First-principles data

crystal	system	method	remark	result
gaseous Al(CH2Ph)Cl2	name: (benzyl)dichloroaluminium	binary-encounter-Bethe (BEB) theory on G0W0 levels//ωB97X-D3(BJ)	not checked against measurements	total EI cross section (10 eV) 0.317 Å²; total EI cross section (12 eV) 1.10 Å²; total EI cross section (15 eV) 4.15 Å²; total EI cross section (20 eV) 10.2 Å²; total EI cross section (30 eV) 18.6 Å²; total EI cross section (50 eV) 25.1 Å²
gaseous SeH(OMe)	name: hydrido(methoxo)selenium	binary-encounter-Bethe (BEB) theory on G0W0 levels//ωB97X-D3(BJ)	not checked against measurements	total EI cross section (10 eV) 0.151 Å²; total EI cross section (12 eV) 0.638 Å²; total EI cross section (15 eV) 1.68 Å²; total EI cross section (20 eV) 3.71 Å²; total EI cross section (30 eV) 6.62 Å²; total EI cross section (50 eV) 8.93 Å²
gaseous ScH(vinyl)2	name: hydridodivinylscandium	binary-encounter-Bethe (BEB) theory on G0W0 levels//ωB97X-D3(BJ)	not checked against measurements	total EI cross section (10 eV) 0.184 Å²; total EI cross section (12 eV) 1.42 Å²; total EI cross section (15 eV) 3.48 Å²; total EI cross section (20 eV) 6.83 Å²; total EI cross section (30 eV) 11.3 Å²; total EI cross section (50 eV) 14.6 Å²
gaseous pyridazine	-	binary-encounter-Bethe (BEB) theory on Hartree-Fock orbitals with an ωB97M-V threshold	not checked against measurements	total EI cross section (10 eV) 0.0852 Å²
gaseous VCl3(SH)	name: trichloro(sulfanyl)vanadium	binary-encounter-Bethe (BEB) theory on G0W0 levels//ωB97X-D3(BJ)	not checked against measurements	total EI cross section (10 eV) 0.00691 Å²; total EI cross section (12 eV) 0.313 Å²; total EI cross section (15 eV) 2.58 Å²; total EI cross section (20 eV) 6.93 Å²; total EI cross section (30 eV) 12.5 Å²; total EI cross section (50 eV) 16.8 Å²
gaseous SiHClBr	name: bromochlorosilyl radical	binary-encounter-Bethe (BEB) theory on G0W0 levels//ωB97X-D3(BJ)	not checked against measurements	total EI cross section (10 eV) 0.111 Å²; total EI cross section (12 eV) 0.487 Å²; total EI cross section (15 eV) 2.14 Å²; total EI cross section (20 eV) 5.08 Å²; total EI cross section (30 eV) 8.72 Å²; total EI cross section (50 eV) 11.1 Å²
gaseous C6H5Cl	name: chlorobenzene	binary-encounter-Bethe (BEB) theory on G0W0 levels//ωB97X-D3(BJ)	not checked against measurements	total EI cross section (10 eV) 0.181 Å²; total EI cross section (12 eV) 0.867 Å²; total EI cross section (15 eV) 2.70 Å²; total EI cross section (20 eV) 6.39 Å²; total EI cross section (30 eV) 11.8 Å²; total EI cross section (50 eV) 16.1 Å²
gaseous HfCpMe3	name: (cyclopentadienyl)trimethylhafnium	binary-encounter-Bethe (BEB) theory on Hartree-Fock orbitals with an ωB97M-V threshold	not checked against measurements	total EI cross section (10 eV) 0.461 Å²; total EI cross section (12 eV) 1.94 Å²; total EI cross section (15 eV) 4.39 Å²
gaseous ZnMe(SiH3)	name: methyl(silyl)zinc	binary-encounter-Bethe (BEB) theory on G0W0 levels//ωB97X-D3(BJ)	not checked against measurements	total EI cross section (10 eV) 0.149 Å²; total EI cross section (12 eV) 0.592 Å²; total EI cross section (15 eV) 2.17 Å²; total EI cross section (20 eV) 4.83 Å²; total EI cross section (30 eV) 8.32 Å²; total EI cross section (50 eV) 10.8 Å²
gaseous WH2	name: tungsten dihydride	binary-encounter-Bethe (BEB) theory on Hartree-Fock orbitals with an ωB97M-V threshold	not checked against measurements	total EI cross section (10 eV) 0.378 Å²; total EI cross section (12 eV) 1.09 Å²; total EI cross section (15 eV) 2.56 Å²
gaseous V(NtBu)I3	name: (tert-butylimido)triiodovanadium	binary-encounter-Bethe (BEB) theory on Hartree-Fock orbitals with an ωB97M-V threshold	not checked against measurements; its ionization threshold is unsure	total EI cross section (10 eV) 0.454 Å²; total EI cross section (12 eV) 2.34 Å²; total EI cross section (15 eV) 6.56 Å²; total EI cross section (20 eV) 13.5 Å²; total EI cross section (30 eV) 22.4 Å²; total EI cross section (50 eV) 28.7 Å²
gaseous SiH3(Me-amd)	name: (N,N'-dimethylacetamidinato)silane	binary-encounter-Bethe (BEB) theory on G0W0 levels//ωB97X-D3(BJ)	not checked against measurements	total EI cross section (10 eV) 0.308 Å²; total EI cross section (12 eV) 0.971 Å²; total EI cross section (15 eV) 2.93 Å²; total EI cross section (20 eV) 7.45 Å²; total EI cross section (30 eV) 14.0 Å²; total EI cross section (50 eV) 19.1 Å²
gaseous ReH3	name: rhenium trihydride	binary-encounter-Bethe (BEB) theory on G0W0 levels//ωB97X-D3(BJ)	not checked against measurements; a ground state's spin is unsure	total EI cross section (10 eV) 0.102 Å²; total EI cross section (12 eV) 0.606 Å²; total EI cross section (15 eV) 1.96 Å²; total EI cross section (20 eV) 3.97 Å²; total EI cross section (30 eV) 6.21 Å²; total EI cross section (50 eV) 7.52 Å²
gaseous Ge(hmds)(OH)	name: (bis(trimethylsilyl)amido)(hydroxo)germanium	binary-encounter-Bethe (BEB) theory on G0W0 levels//ωB97X-D3(BJ)	not checked against measurements	total EI cross section (10 eV) 0.266 Å²; total EI cross section (12 eV) 1.47 Å²; total EI cross section (15 eV) 5.21 Å²; total EI cross section (20 eV) 13.4 Å²; total EI cross section (30 eV) 24.5 Å²; total EI cross section (50 eV) 32.9 Å²
gaseous OsS2	name: osmium disulfide	binary-encounter-Bethe (BEB) theory on G0W0 levels//ωB97X-D3(BJ)	not checked against measurements	total EI cross section (10 eV) 0.286 Å²; total EI cross section (12 eV) 1.36 Å²; total EI cross section (15 eV) 3.75 Å²; total EI cross section (20 eV) 7.09 Å²; total EI cross section (30 eV) 11.1 Å²; total EI cross section (50 eV) 13.7 Å²
gaseous InCl2(NC4H8)	name: dichloro(pyrrolidino)indium	binary-encounter-Bethe (BEB) theory on G0W0 levels//ωB97X-D3(BJ)	not checked against measurements	total EI cross section (10 eV) 0.176 Å²; total EI cross section (12 eV) 0.632 Å²; total EI cross section (15 eV) 3.49 Å²; total EI cross section (20 eV) 8.80 Å²; total EI cross section (30 eV) 16.3 Å²; total EI cross section (50 eV) 22.5 Å²
gaseous norbornadiene	name: bicyclo[2.2.1]hepta-2,5-diene	binary-encounter-Bethe (BEB) theory on G0W0 levels//ωB97X-D3(BJ)	not checked against measurements	total EI cross section (10 eV) 0.271 Å²; total EI cross section (12 eV) 0.954 Å²; total EI cross section (15 eV) 2.92 Å²; total EI cross section (20 eV) 6.61 Å²; total EI cross section (30 eV) 12.2 Å²; total EI cross section (50 eV) 16.6 Å²
gaseous Pt(CO)3(py)	name: tricarbonyl(pyridine)platinum	binary-encounter-Bethe (BEB) theory on Hartree-Fock orbitals with an ωB97M-V threshold	not checked against measurements	total EI cross section (10 eV) 0.445 Å²; total EI cross section (12 eV) 1.58 Å²; total EI cross section (15 eV) 3.74 Å²; total EI cross section (20 eV) 7.96 Å²; total EI cross section (30 eV) 15.8 Å²; total EI cross section (50 eV) 23.0 Å²
gaseous GaF(OH)	name: fluoro(hydroxo)gallium	binary-encounter-Bethe (BEB) theory on G0W0 levels//ωB97X-D3(BJ)	not checked against measurements	total EI cross section (10 eV) 0.0268 Å²; total EI cross section (12 eV) 0.150 Å²; total EI cross section (15 eV) 0.589 Å²; total EI cross section (20 eV) 1.77 Å²; total EI cross section (30 eV) 3.53 Å²; total EI cross section (50 eV) 5.39 Å²
gaseous MoOCl	name: chlorooxomolybdenum	binary-encounter-Bethe (BEB) theory on G0W0 levels//ωB97X-D3(BJ)	not checked against measurements	total EI cross section (10 eV) 0.137 Å²; total EI cross section (12 eV) 0.514 Å²; total EI cross section (15 eV) 1.86 Å²; total EI cross section (20 eV) 4.23 Å²; total EI cross section (30 eV) 7.18 Å²; total EI cross section (50 eV) 9.49 Å²
gaseous GaH2(NEtMe)	name: (ethylmethylamido)dihydridogallium	binary-encounter-Bethe (BEB) theory on G0W0 levels//ωB97X-D3(BJ)	not checked against measurements	total EI cross section (10 eV) 0.243 Å²; total EI cross section (12 eV) 0.736 Å²; total EI cross section (15 eV) 2.26 Å²; total EI cross section (20 eV) 5.71 Å²; total EI cross section (30 eV) 10.6 Å²; total EI cross section (50 eV) 14.5 Å²
gaseous Ni(CO)2(PF3)	name: dicarbonyl(trifluorophosphine)nickel	binary-encounter-Bethe (BEB) theory on Hartree-Fock orbitals with an ωB97M-V threshold	not checked against measurements; its ionization threshold is unsure	total EI cross section (10 eV) 0.0783 Å²
gaseous Si(vinyl)Cl	name: chloro(vinyl)silicon	binary-encounter-Bethe (BEB) theory on G0W0 levels//ωB97X-D3(BJ)	not checked against measurements	total EI cross section (10 eV) 0.184 Å²; total EI cross section (12 eV) 0.749 Å²; total EI cross section (15 eV) 2.47 Å²; total EI cross section (20 eV) 5.37 Å²; total EI cross section (30 eV) 9.24 Å²; total EI cross section (50 eV) 12.0 Å²
gaseous MeNHNH2	name: methylhydrazine	binary-encounter-Bethe (BEB) theory on G0W0 levels//ωB97X-D3(BJ)	not checked against measurements	total EI cross section (10 eV) 0.0482 Å²; total EI cross section (12 eV) 0.473 Å²; total EI cross section (15 eV) 1.17 Å²; total EI cross section (20 eV) 2.85 Å²; total EI cross section (30 eV) 5.49 Å²; total EI cross section (50 eV) 7.84 Å²